crystal & symmetry & theory & average volume per atom [Å^3/atom] \\
\hline
Al5BN6 & P3m1 & PBE & 9.9 \\
ScTiN2 & P4mm & PBEsol & 10.2 \\